| formula | system | method | remark | result |
|---|---|---|---|---|
| hydroxylated α-cristobalite SiO2(101) with 4.9 single silanols per nm² | reaction O-SiH(NMe2)2* → O-SiH(NMeCH2)* + HNMe2 (hydrogen transfer between ligands; following O-H* + SiH(NMe2)3 → O-SiH(NMe2)2* + HNMe2; the grafted Si is bonded to one O of the surface), surface cell area 1.63 nm² | transition-state theory on rev-vdW-DF2//r2SCAN+rVV10 | not checked against measurements; a lower path may exist | log10 of the rate constant in s⁻¹ at 100 °C -19.6; log10 of the rate constant in s⁻¹ at 200 °C -12.8; log10 of the rate constant in s⁻¹ at 300 °C -8.4; log10 of the rate constant in s⁻¹ at 400 °C -5.3 |
| clean Ge(001)-(2×1) capped with a single atomic layer of Si | reaction AsH3(g) → AsH2* + H* (dissociative adsorption) at the two atoms of one dimer (bare Si and bare Si), surface cell area 2.56 nm² | transition-state theory on r2SCAN+rVV10 | this method missed its lab check on barriers | log10 of the rate coefficient in s⁻¹ for crossing the barrier out of the adsorbed state at 300 °C 8.7; log10 of the rate coefficient in s⁻¹ for crossing the barrier out of the adsorbed state at 400 °C 9.3; log10 of the rate coefficient in s⁻¹ for crossing the barrier out of the adsorbed state at 500 °C 9.7 |
| otherwise hydrogen-covered GaN (0001) face with a single In atom incorporated at the closest equivalent outermost-layer site not directly bonded to the reaction center | reaction NH2* + H* → NH3(g) (recombinative desorption) at two neighbouring top atoms (Ga-NH2 and Ga-H), 75% H coverage of the top-layer atoms, lateral cell area 1.05 nm² | transition-state theory on RPBE//r2SCAN+rVV10 | r2SCAN+rVV10 missed its lab check on barriers; the products lie above the transition state | log10 of the rate constant in s⁻¹ at 700 °C 6.4; log10 of the rate constant in s⁻¹ at 900 °C 7.4; log10 of the rate constant in s⁻¹ at 1100 °C 8.2 |
| NiAl(110) with 1.1 F per nm² on its terrace | etch step *NiF + *F → NiF2(g) (the Ni is an adatom, and takes F from the terrace), 0.92 nm² cell | transition-state theory on rev-vdW-DF2//r2SCAN+rVV10 | not checked against measurements; its electronic state is in doubt; the products lie above the transition state; the saddle may be that of another motion | log10 of the rate constant for crossing the barrier (in s⁻¹) at 25 °C 9.1; log10 of the rate constant for crossing the barrier (in s⁻¹) at 250 °C 10.5; log10 of the rate constant for crossing the barrier (in s⁻¹) at 600 °C 11.3 |
| otherwise H-passivated Ge(110) surface | reaction Cl* + H* → HCl(g) (recombinative desorption) at two bonded surface atoms (Ge-Cl and Ge-H), surface cell area 1.36 nm² | transition-state theory on rev-vdW-DF2//r2SCAN+rVV10 | r2SCAN+rVV10 missed its lab check on barriers; the products lie above the transition state | log10 of the rate constant in s⁻¹ at 300 °C -1.4; log10 of the rate constant in s⁻¹ at 400 °C 0.8; log10 of the rate constant in s⁻¹ at 500 °C 2.4 |
| Si(111), with one H on each top Si atom | etch step (*Si)Ge(OH)3 + HF(g) + H2O(g) → *SiH + GeF(OH)3(g) + H2O(g) (HF breaking the last Ge-Si back bond, with H2O as the proton's relay), 1.15 nm² cell | transition-state theory on ωB97M-V//r2SCAN+rVV10 with a CCSD(T) cluster correction | r2SCAN+rVV10 missed its lab check on barriers | log10 of the unimolecular rate constant in s⁻¹ at 25 °C, adsorbed state to transition state -32.3; log10 of the unimolecular rate constant in s⁻¹ at 250 °C, adsorbed state to transition state -13.5; log10 of the unimolecular rate constant in s⁻¹ at 600 °C, adsorbed state to transition state -3.4 |
| TiO2 (anatase, clean (101) surface) | reaction HfCl3* → HfCl2* + Cl* (further dissociation; following HfCl4 → HfCl3* + Cl*; the grafted Hf is bonded to three O of the surface), surface cell area 1.16 nm² | transition-state theory on ωB97M-V//r2SCAN+rVV10 | not checked against measurements | log10 of the rate constant in s⁻¹ at 100 °C 10.8; log10 of the rate constant in s⁻¹ at 200 °C 11.1; log10 of the rate constant in s⁻¹ at 300 °C 11.3; log10 of the rate constant in s⁻¹ at 400 °C 11.4 |
| a-HfO2 surface, F surface density 6.7 nm⁻² | ligand transfer F* + AlCl2(CH3) → Cl* + AlFCl(CH3), which hands Cl to a top Hf atom (originally bonded to 5 F and 1 O), surface unit cell of 1.19 nm² | transition-state theory on rev-vdW-DF2//r2SCAN+rVV10 | r2SCAN+rVV10 missed its lab check on barriers; a higher saddle may lie on the way; one patch of a glass that a learned potential made; the products lie above the transition state; the surface is metastable, as it has a lower form | log10 of the unimolecular rate constant in s⁻¹ at 150 °C, adsorbed state to transition state 6.6; log10 of the unimolecular rate constant in s⁻¹ at 250 °C, adsorbed state to transition state 7.7; log10 of the unimolecular rate constant in s⁻¹ at 350 °C, adsorbed state to transition state 8.5 |
| otherwise adsorbate-free Si(001) 2×1 surface with one P atom in the subsurface directly under the adsorption site | reaction GeH3* → GeH2* + H* (decomposition of an adsorbed fragment; the group's H moves to a surface Si atom that is three or more bonds from its site, and its Ge atom bonds to a surface Si atom that is two bonds from its site) at the two atoms of one dimer (Si-GeH3 and Si-H), surface cell area 2.36 nm² | transition-state theory on r2SCAN+rVV10 | this method missed its lab check on barriers; a bare dimer is flat rather than buckled in some state; its electronic state is in doubt | log10 of the rate constant in s⁻¹ at 400 °C 8.6; log10 of the rate constant in s⁻¹ at 600 °C 9.5; log10 of the rate constant in s⁻¹ at 800 °C 10.1; log10 of the rate constant in s⁻¹ at 1000 °C 10.6 |
| clean Si(001)-2×1, with one Sb atom in the nearest like top site that isn't bonded to the site | reaction SiH4(g) → SiH3* + H* (dissociative adsorption) at the two atoms of one dimer (bare Si and bare Si), 2.36 nm² cell | transition-state theory on HSE06-D3(BJ)//r2SCAN+rVV10 | r2SCAN+rVV10 missed its lab check on barriers | log10 of the rate coefficient in s⁻¹ for crossing the barrier out of the adsorbed state at 800 °C 10.9; log10 of the rate coefficient in s⁻¹ for crossing the barrier out of the adsorbed state at 1000 °C 11.1 |
| clean AlN(0001)-2×2 with Al adatoms | reaction GeH4(g) → GeH3* + H* (dissociative adsorption; GeH3 goes to the Al rest atom and H to the Al adatom) at an adatom and the nearest rest atom (bare Al and bare Al), 1.00 nm² cell | transition-state theory on HSE06-D3(BJ)//r2SCAN+rVV10 | r2SCAN+rVV10 missed its lab check on barriers; one fragment hasn't reached its own site | log10 of the rate coefficient in s⁻¹ for crossing the barrier out of the adsorbed state at 1100 °C 11.5; log10 of the rate coefficient in s⁻¹ for crossing the barrier out of the adsorbed state at 1350 °C 11.7; log10 of the rate coefficient in s⁻¹ for crossing the barrier out of the adsorbed state at 1600 °C 11.7 |
| hydroxylated (0001) surface of α-Al2O3 with a bridging OH density of 15.3 nm⁻² | reaction O-H* + HfCl4 → O-HfCl3* + HCl (first ligand exchange), surface cell area 1.37 nm² | transition-state theory on ωB97M-V//r2SCAN+rVV10 | r2SCAN+rVV10 missed its lab check on barriers | log10 of the rate coefficient in s⁻¹ for crossing the barrier out of the adsorbed state at 100 °C -1.3; log10 of the rate coefficient in s⁻¹ for crossing the barrier out of the adsorbed state at 200 °C 1.7; log10 of the rate coefficient in s⁻¹ for crossing the barrier out of the adsorbed state at 300 °C 3.7; log10 of the rate coefficient in s⁻¹ for crossing the barrier out of the adsorbed state at 400 °C 5.1 |